bare TiN(100) versus amorphous Si3N4 with 4.3 NH2 and 4.3 NH per nm², initial uptake of RuO4 after the inhibitor 1,2,4-triazole (100 Pa; a layer with a one-molecule gap in each cell wherever it stays), precursor at 10 Pa / transition-state theory on optB88-vdW//r2SCAN+rVV10 (no better than guessing on published processes) (remark: r2SCAN+rVV10 missed its lab check on sticking probabilities; first steps on ideal surfaces, not a film's selectivity; one patch of a glass that a learned potential made; the slab has a lower form; this approach missed its lab check on selectivity; uptake on TiN(100) may be too high) / log₁₀(r(TiN(100))/r(Si3N4)), T = 150 °C 7.9 / log₁₀(r(TiN(100))/r(Si3N4)), T = 250 °C 7.3 / log₁₀(r(TiN(100))/r(Si3N4)), T = 350 °C 7.7